Computed values

La3Sb5Te12 [R3m] was studied in HSE06 with spin-orbit coupling, where its difference between the minimum direct gap and the fundamental gap (HSE06+SOC) equals 0.00 eV.
rhombohedral BiAlO3 [R3c] was studied in HSE06 with spin-orbit coupling, where its difference between the minimum direct gap and the fundamental gap (HSE06+SOC) equals 0.03 eV, its HSE06 VBM valley splitting equals 0.000 meV and its HSE06 Rashba fraction of the CBM spin texture equals 87 %.
Cs₄Ba₃Bi(CO₃)₄SeF₃ [Pm, monoclinic] was studied in HSE06 with spin-orbit coupling, where its difference between the minimum direct gap and the fundamental gap (HSE06+SOC) equals 0.12 eV.